First-principles data

GaInSSe, substitutional magnesium impurity at the gallium site in a sheet, 1 in 9 by r2SCAN => ionization potential 6.08 eV
VTeI in P21/m, sheet, 1 layer by rev-vdW-DF2 => ionization potential 4.99 eV
(001) lacunar spinel GaV4Se8 surface in F-43m, No. 216, 10.0 Å film by HSE06 (remark: doubtful: the cells may differ in a second way, such as a distortion that only some of them made, so their differences needn't come from the stated change) => ionization potential 6.25 eV
Cd4MgO5, (001) thin film, about 9 Å thick, with Zn for the outermost Cd by HSE12s => ionization potential 6.63 eV
CuC4N2H4Cl2, neutral antisite carbon on the nitrogen sublattice in a sheet, 26-atom cell by r2SCAN => ionization potential 5.98 eV
Mg3N2 in R-3c, (11-20) surface, 8.1 Å film by HSE06 => ionization potential 3.28 eV
(110) NaO surface in Cmce, No. 64, 8.6 Å film by PBEsol+D3 => ionization potential 2.82 eV
(11-20) K5RbP2 surface in P3m1, No. 156, 5.7 Å film by r²SCAN+D3(BJ)-ATM => ionization potential 1.81 eV
Hg3STe2 in Imm2, (010) surface, 6.7 Å film by r²SCAN+rVV10 => ionization potential 5.26 eV
YHfCoAs2 in P63mc, (11-20) surface, 8.0 Å film by HSE06 => ionization potential 3.80 eV
ReSTe in P-1, No. 2, two-dimensional crystal, 1 layer by LDA => ionization potential 5.26 eV
Sr2MnTeO6 in I4/m, (100) surface, 11.2 Å film by HSE06 (remark: not the ground state) => ionization potential 6.19 eV
(100) PtCaH4 surface in Immm, No. 71, 11.6 Å film by TM => ionization potential 5.38 eV
Cd2HgZn2S5 in Cm, (010) surface, 7.9 Å film by PBEsol => ionization potential 5.92 eV
V2Sr2O7, (110) thin film, about 12 Å thick (on the ordered crystal's own axes) by SOGGA => ionization potential 6.06 eV
(110) AlInAsSb surface in Pmn21, No. 31, 7.5 Å film by N12-SX => ionization potential 5.17 eV
(010) AuLaSrSTe2 surface in Cmcm, No. 63, 21.6 Å film by LDA => ionization potential 3.92 eV
CoPSe in P213, (001) surface, 13.8 Å film by r2SCAN => ionization potential 5.22 eV
Hf4Se5Te3 in Pm, No. 6, two-dimensional crystal, 2 layers by r²SCAN+rVV10 => ionization potential 5.18 eV
(100) SnGe4C surface in I-4m2, No. 119, 5.7 Å film, hydrogen-capped by HISS (remark: doubtful: this k-mesh is coarse for a metal) => ionization potential 4.35 eV
(110) Co2RhRb2S4 surface in Fmmm, No. 69, 4.9 Å film by HSE06 => ionization potential 3.43 eV
Ga3PAs2 in C2221, (110) surface, 15.9 Å film by HISS+SOC => ionization potential 5.44 eV
(11-20) ZnCaSi surface in P63/mmc, No. 194, 8.4 Å film by PBEsol => ionization potential 3.63 eV
(11-20) RuVBaO6 surface in P312, No. 149, 5.1 Å film by r²SCAN+D3(BJ)-ATM (remark: not the ground state) => ionization potential 5.83 eV